LaBiAl₂O₆ (space group R32), (0001)-plane biaxial strain: -3%; DFT-PBE; E(ε) − E(0) 27.99 meV/atom; mean biaxial stress (tension positive) -13.82 GPa
hexagonal GeSb₄Te₇, (0001)-plane biaxial strain: -1.2%; rVV10; E(ε) − E(0) 2.040 meV/atom; mean biaxial stress (tension positive) -0.834 GPa
ordered Ge₀.₆Si₀.₄ (space group R3̄m), (0001)-plane biaxial strain: +1.2%; DFT (r2SCAN); E(ε) − E(0) 3.914 meV/atom; mean biaxial stress (tension positive) 2.368 GPa
Na₂SeO₄ (space group Fddd), +2.4% uniaxial deformation along [001]; DFT-PBE; E(ε) − E(0) 1.769 meV/atom; longitudinal stress in uniaxial tension (+) or compression (−) 1.687 GPa